ZnO(101̄0)/Zr₃N₄(100) interface by r²SCAN+rVV10 with HSE06 band edges -> valence band offset ΔE_v (positive if lower in the substrate) -1.32 eV, conduction band offset ΔE_c (positive if lower in the substrate) -0.754 eV
WTeS/PtSeTe bilayer by r²SCAN+rVV10 with HSE06 band edges (remark: this method failed a lab check: barrier for holes) -> valence band offset ΔE_v (positive if lower in the top layer) 1.08 eV
SnTe(111) on a NaHoS₂(0001) substrate by r²SCAN+rVV10 -> work of separation (WoS) 0.585 J/m2, smallest cross-interface atomic separation 2.89 Å, interfacial dipole energy 2.70 eV
Cu₂Mg₁₁S₁₂ (space group #164), partner: Ag(001) by r²SCAN+rVV10 -> interfacial adhesion work W_adh with Ag(001) at the r²SCAN+rVV10 level 1.66 J/m2, wetting ratio with the silver (001) surface calculated using r2SCAN with the rVV10 van der Waals correction 0.65, excess energy per unit area of the interface with silver (001) at the r²SCAN+rVV10 level 0.54 J/m2